Simulation summary

## Pt₂AuTe₃ (P-3m1), S dopant on a Te site (S_Te), 1 in 18
WC results
density of states N(E) averaged over approximately EF ± 0.4 eV: 0.392 states/eV per atom

## Fe₄Pt₃Ni (P4/mmm)
HSEsol results
density of states N(E) averaged over approximately EF ± 0.2 eV: 0.462 states/eV per atom
spin polarization near EF: -54.95 %
largest on-site spin moment: 3.417 μ_B

## W₂S₃Te (P2/m), neutral antisite Te on the W sublattice (Te_W) (next to 5 S and 1 Te), 24-atom cell
r²SCAN+D3(BJ) results
mean outward displacement of first-shell atoms from the defect site: 0.208 Å
greatest distance moved by any host atom: 0.435 Å

## Cd₃SSe₂ (P6₃mc), neutral Cd interstitial (Cdᵢ), 48-atom cell
mTASK results
remark: doubtful
theoretical width of the largest electronic gap close to EF: 1.094 eV

## Mg₂GeSiO₆ (P2₁/c)
DFT (PBEsol) results
lowest optical-branch frequency at the BZ center (negative for an imaginary mode): 109.1 cm^-1

## MgCdI₄ (P2/m)
DFT-LDA results
remark: without LO-TO splitting
highest phonon wavenumber at q = 0 (without LO–TO splitting): 249 cm^-1

## CaFAt, Lu dopant on a Ca site (Lu_Ca) in a sheet, 1 in 8
DFT (PBEsol) results
vacuum work function: 2.46 eV

## SnGeSi₁₀ (P3m1), C dopant on a Si site (C_Si) (site 9 of 10), 1 in 40
SevenNet-l3i5 (machine-learned potential) results
substitution energy E_sub: 1.82 eV

## LiH2N, neutral H vacancy in a sheet, 48-atom cell, from the pure elements
r2SCAN meta-GGA results
formation energy: 2.35 eV

## Sr₂MgS₂I₂ (I4/mmm)
DFT (PBEsol) results
cell volume per atom: 28.5 Å^3/atom

## NaAgAl₂Se₄ (I-4)
DFT (PBEsol) results
formation energy per atom: -0.77 eV atom⁻¹

## In2SbBi (P-4m2)
r2SCAN meta-GGA results
a-axis lattice constant: 4.701 Å
cell parameter along the c axis: 6.670 Å

## Nb₄GeSe₈ (001) (F-43m), 10.4 Å film
r²SCAN+SOC results
remark: doubtful: it includes the strain energy of another functional's geometry
surface energy per unit area: 0.27 J/m^2

## ScAlN₂ (Pm), P dopant on a N site (P_N) (site 3 of 6), 1 in 12
EV93 results
theoretical width of the largest electronic gap close to EF: 0.506 eV
theoretical gap between the highest occupied and lowest unoccupied levels: 0.506 eV

## YGe₂TaO₈ (I-4m2), neutral Ge vacancy (V_Ge) (site 2 of 2), 36-atom cell
DFT (PBEsol) results
cell spin magnetic moment: 4.001 μ_B
largest on-site spin moment: 0.588 μ_B

## Hf₂TaS₂Se₄ (P3m1), neutral antisite Se on the S sublattice (Se_S) (next to 3 Ta), 36-atom cell
HSE06+D3(BJ) results
density of states N(E) averaged over approximately EF ± 0.4 eV: 0.217 states/eV per atom

## Sr₃Zn₂Sn₂ (Immm)
DFT (PBEsol) results
density of states N(E) averaged over approximately EF ± 0.2 eV: 0.475 states/eV per atom
polycrystalline shear modulus in the Voigt-Reuss-Hill approximation: 24.08 GPa
Hill-averaged Young's modulus: 59.71 GPa
Poisson's ratio νH in the Hill approximation: 0.240
speed of sound (longitudinal, polycrystalline): 3.752 km/s
vt (polycrystal): 2.195 km/s

## Na₄RuH₆ (R-3c), Rh dopant on a Ru site (Rh_Ru), 1 in 4
r2SCAN meta-GGA results
substitution energy E_sub: 0.66 eV

## Ru2Co5 (R-3m), (10-11) surface, 11.0 Å film
r²SCAN+rVV10 results
density of states N(E) averaged over approximately EF ± 0.2 eV: 0.933 states/eV per atom
spin polarization near EF: -38.65 %
largest on-site spin moment: 2.128 μ_B

## Zr₂FeNi₉ (P4/mmm), neutral Fe vacancy (V_Fe), 48-atom cell, from the pure elements
PET-OMat-S (machine-learned potential) results
formation energy: 1.49 eV

## InGaSe₃ (010) (Cc), 17.9 Å film
r²SCAN+D3(BJ)-ATM results
electron affinity (EA): 4.52 eV

## MnFe₃Te₄ (P-43m)
HSE06 hybrid DFT results
remark: not the ground state
density of states N(E) averaged over approximately EF ± 0.4 eV: 0.265 states/eV per atom
spin polarization near EF: 73.37 %
largest on-site spin moment: 3.908 μ_B

## La₅Cu₂Bi (I4/mcm), Sb dopant on a Bi site (Sb_Bi), 1 in 4
r2SCAN meta-GGA results
substitution energy E_sub: -0.48 eV

## TaAl₆ (101) (I4/mmm), 8.4 Å film
r2SCAN meta-GGA results
mean distance to the closest neighbouring atom: 2.735 Å
z_max − z_min of the slab's atomic positions: 7.807 Å
closest atom–atom distance: 2.696 Å